Calculated properties

At the transition-state theory on r2SCAN+rVV10 level, the reaction C5H14NSi* → CH2* + C4H12NSi* at a full inhibitor layer of (dimethylamino)trimethylsilane (bound by SiMe3(NMe2) → SiC5H14N* + ½ H2; 0.9 per nm²) on NiSi(010) (bare, space group Pnma, shortest axis b) (surface cell area 1.13 nm²) (remark: this method missed its lab check on layers' densities and losses; the products may lie far above their lowest places; the slab has a lower form; with estimated vibrations) shows a log10(k_rev/s⁻¹) at 250 °C of 3.9.